DFT results

We ran r2SCAN meta-GGA on YLuH₂O₂S₂ in No. 6 (ε_biax = -1.2% in the (001) plane) and found that its conduction-band effective mass is 1.32 m_e.
When C₅H₈NO₃PS in No. 14 (at 3 GPa) is calculated with HSE06+D3(BJ), the theoretical band gap is 3.71 eV.
When CsRbO2 in C2/c (on the lattice of CsKO2) is calculated with r2SCAN meta-GGA, the mh* (harmonic average over directions) is 3.811 m_e.
When Co₃Ni₂ in No. 123 is calculated with PBEsol+SOC, the net magnetic moment μ is 1.26 μB/atom. Experimentally, Co0.6Ni0.4 (alloy, Fm-3m) has a saturation moment per atom of 1.33 μB.